Q: What does r²SCAN give for GaNTi6 (#148)?
A: The E_form is -0.7 eV/atom.

Q: What does r²SCAN+U give for Ba2FeGdO6 (#225)?
A: The E_form is -2.7 eV/atom.

Task: estimate the r²SCAN result for Ni12Ti3Zn (#123).
Answer: E_form -0.4 eV/atom

Q: What does r²SCAN give for AuNi4Y (#216)?
A: The E_form is -0.3 eV/atom.

Task: estimate the r²SCAN result for Ni2SiTi (#194).
Answer: E_form -0.7 eV/atom

Task: estimate the r²SCAN result for Pr2Zn17 (P63/mmc).
Answer: E_form -0.3 eV/atom

Task: estimate the r²SCAN result for LaMnInS3 (Pnma).
Answer: E_form -1.5 eV/atom

Task: estimate the r²SCAN+rVV10 result for La6RhS2Se3 (#12).
Answer: E_form -2.1 eV/atom